DFT results

Formula & System & Theory & Remark & log10(rate on TiSi$_2$(001) / rate on SiO$_2$) at 150 °C & log10(rate on TiSi$_2$(001) / rate on SiO$_2$) at 250 °C \\
\hline
bare (001) face of TiSi$_2$ in the C54 structure versus a-SiO$_2$ with an areal OH density of 4.1 nm⁻² & initial uptake of HfCl4 after the inhibitor bis(dimethylamino)dimethylsilane (100 Pa; a layer with a one-molecule gap in each cell wherever it stays), precursor partial pressure 10 Pa & transition-state theory on rev-vdW-DF2//r2SCAN+rVV10 (no better than guessing on published processes) & this method missed its lab check on sticking probabilities; first steps on ideal surfaces, not a film's selectivity; one patch of a glass that a learned potential made; the slab has a lower form; this approach missed its lab check on selectivity; uptake on SiO2 may be too high; uptake on TiSi2(001) may be too high & 2.3 & 2.8 \\